r2SCAN run on SmPm3Na4S8 (R-3m, no. 166) finished: effective mass of electrons = 0.58 m_0
r2SCAN run on Sc2TbLi3Se6 (C2/m, no. 12) finished: shortest Li–Se bond length = 2.72 Å, shortest Sc–Se bond length = 2.72 Å, shortest Tb–Se bond length = 2.84 Å
r2SCAN run on RuMnTaSi (F-43m, no. 216) finished: elastic stiffness constant C11 = 474 GPa, elastic stiffness constant C12 = 174 GPa, elastic stiffness constant C44 = 126 GPa
r²SCAN+rVV10 run on Cs2HfTe3 (Cmcm) finished: Hf quadrupolar coupling constant CQ (absolute value) = 680 MHz, maximum hafnium nuclear quadrupole resonance (NQR) frequency = 135 MHz
r2SCAN run on Ga3PtMg2 (P63/mmc, no. 194) finished: ε2^inter(3 eV) = 17, ε2^inter(5 eV) = 7.0
r²SCAN+U+rVV10 run on PdMnCs2Br6 (Fm-3m, no. 225) finished: Curie temperature TC = 347 K, mean-field ordering temperature = 629 K, Curie-Weiss temperature θCW = -616 K, total magnon bandwidth W_mag = 192 meV
r²SCAN+rVV10 run on CrCs3Se4 (Aem2, no. 39) finished: electronic DOS at the Fermi energy = 0.61 per eV per atom
r²SCAN+U run on Fr2KPuBr6 (Fm-3m) finished: m(Pu) = 4.79 μ_B
r2SCAN run on Sn2PdRh (Pmc21, no. 26) finished: Fermi-level density of states g(EF) in the presence of SOC = 0.31 per eV per atom
r²SCAN+rVV10 run on Se3S2 (Cc, no. 9) finished: calculated minimum direct band gap = 1.91 eV
r2SCAN run on HfTiPd4Al2 (P-6m2) finished: ε2^inter(3 eV) = 13, ε2^inter(5 eV) = 6.5
r2SCAN run on SmCuSn (P63/mmc) finished: unscreened Drude plasma energy = 2.88 eV, smallest principal Drude plasma energy ħω_p = 1.99 eV, lowest-energy plasmon = 13.18 eV, plasmonic FOM (−Re ε/Im ε) at 633 nm = 0.30, solar absorptivity of the opaque material = 49 %, daylight transmittance of a 10 nm film = 41 %